{"formula": "clean (010) face of orthorhombic NiSi (Pnma, shortest axis b)", "case": "Cl atom (in CH3AlCl; bonded to Al, and to Ni of the surface) of reacted AlMe2Cl (split into CH3AlCl (on Ni and Si) and CH3 (on Si)), θ = 0.89 nm⁻²", "xc": "r²SCAN on r²SCAN+rVV10 geometries", "remark": "the thin slab distorts; the surface is metastable, as it has a lower form; other products may be lower", "Bader effective charge of chlorine in the ground state [e]": -0.78, "net Bader charge of the core-ionized chlorine atom, core-hole charge included [e]": -0.10, "Bader electrons gained by the adsorbate upon core-hole creation (overestimates the charge transfer)": 0.49}
{"formula": "OH-terminated m-ZrO2(-111) (4.5 bridging OH nm⁻²)", "case": "Cl atom (bonded to Mo) of intact adsorbed MoO2Cl2, θ = 0.75 nm⁻²", "xc": "r²SCAN on r²SCAN+rVV10 geometries", "remark": "a bond of the surface opens", "Bader effective charge of chlorine in the ground state [e]": -0.49, "net Bader charge of the core-ionized chlorine atom, core-hole charge included [e]": 0.12, "Bader electrons gained by the adsorbate upon core-hole creation (overestimates the charge transfer)": 0.28}